Hf$_{5}$Ru$_{3}$ (space group P4/mmm)
functional: MACE-MPA-0 (machine-learned potential)
volume: 18.2 Å³/atom

Sc$_{2}$Mn$_{3}$Sn (space group C2/m)
functional: HSE06
calculated band gap: 0.00 eV

CaCu$_{3}$Si (space group I4mm)
functional: r2SCAN
resistivity times mean free path, ρλ (along c): 10.79 10⁻¹⁶ Ω m²

Mg$_{4}$LaY (space group F-43m)
functional: r2SCAN
lattice constant a: 8.670 Å
density: 3.313 g/cm³
mean distance to the nearest neighbour: 3.236 Å

PtPdSi (space group F-43m)
functional: HSEsol
volume: 14.9 Å³/atom

Cd$_{2}$Hg$_{3}$Te$_{5}$ (space group R3m), -2% biaxial strain in the (0001) plane
functional: PBEsol
remark: without LO-TO splitting
top optical phonon: 156 cm-1

TaAuAl (space group P4/nmm)
functional: PET-OMat-S (machine-learned potential)
bulk modulus: 138 GPa

LiCd$_{2}$AlSe$_{4}$ (space group I-4), at 2 GPa
functional: DSH
calculated smallest direct gap: 3.359 eV

LuInOS (space group Cmme)
functional: r2SCAN
density: 7.312 g/cm³
mean distance to the nearest neighbour: 2.497 Å
lattice constant a: 5.477 Å
lattice constant b: 5.484 Å
lattice constant c: 10.22 Å
mean distance from the In site to its 2 nearest neighbours: 2.739 Å

niobium disulfide (NbS$_{2}$) (space group R-3m), -1.5% biaxial strain in the (0001) plane
functional: LDA
volume: 18.0 Å³/atom

Be$_{2}$Cd$_{2}$S$_{3}$Se (space group P3m1)
functional: PBEsol
hole mass (harmonic mean over directions): 0.440 m_e
shear modulus (Hill average): 27.26 GPa
Young's modulus (Hill average): 71.93 GPa
elastic constant C11: 90.62 GPa
elastic constant C12: 45.04 GPa

MgVO$_{3}$ (space group Cmcm), -1% uniaxial strain along [001]
functional: HISS
lowest optical phonon at the zone centre (negative if imaginary): 104.4 cm⁻¹

In4B2N4AsP (space group Cm)
functional: PBEsol
lowest optical phonon at the zone centre (negative if imaginary): 77.36 cm⁻¹

Y$_{2}$ZnIn (space group Fm-3m), +1.5% biaxial strain in the (110) plane
functional: HSE06
remark: without LO-TO splitting
top optical phonon: 153 cm-1

Sc$_{3}$Co$_{6}$In$_{2}$Ga (space group C2/m)
functional: r²SCAN+rVV10
volume: 13.9 Å³/atom

BaRu$_{2}$GeAs (space group I4mm)
functional: HSE06
elastic constant C33: 77.45 GPa
elastic constant C44: 50.12 GPa
Poisson's ratio (Hill average): 0.193
longitudinal speed of sound in a polycrystal: 4.403 km/s
transverse speed of sound in a polycrystal: 2.715 km/s
elastic Debye temperature: 324.3 K

diyttrium carbide electride
functional: HSE06
density of states within about 0.4 eV of the Fermi level: 0.524 states/eV per atom

GeGa$_{2}$O$_{4}$ (space group Ama2), -2% biaxial strain in the (010) plane
functional: PBEsol
volume: 14.2 Å³/atom

K2CaI3Br (space group Cm)
functional: PBEsol
remark: doubtful
mean electron mass: 0.72 m_e

Rh2In3 (space group P-3m1)
functional: PET-OMat-S (machine-learned potential)
bulk modulus: 107 GPa

Sr$_{3}$In$_{2}$SnGe (space group Imm2)
functional: BLYP
density of states within about 0.2 eV of the Fermi level: 0.316 states/eV per atom

2H-gold, -1% uniaxial strain along [11-20]
functional: OFR2
remark: doubtful: the k-mesh, or the interpolation on it, may be too coarse
energy relative to the unstrained cell: 0.856 meV/atom
uniaxial stress, positive in tension: -1.630 GPa

PbSiCSn (space group P3m1)
functional: optB88-vdW
remark: doubtful: it includes the strain energy of another functional's geometry
energy of formation: 0.61 eV/atom

FeNi2Cu (space group P4/mmm)
functional: PET-OMat-S (machine-learned potential)
bulk modulus: 162 GPa